First-principles data

| compound | symmetry | functional | result |
|---|---|---|---|
| PtCo2PdNi4 | Pmmm | MACE-MPA-0 (machine-learned potential) | shear modulus (VRH average) 97.64 GPa; modulus of elasticity (Hill average) 252.4 GPa; Poisson's ratio (Voigt–Reuss–Hill average) 0.292; longitudinal sound velocity v_l (polycrystalline) 5.479 km/s; polycrystalline shear wave velocity 2.967 km/s; Debye temperature from elastic wave velocities 427.7 K |
| AgCu3Zn4 | P4/mmm | GGA-PBEsol | min. optical phonon freq. at Γ (imag. as negative) 87.52 cm^-1 |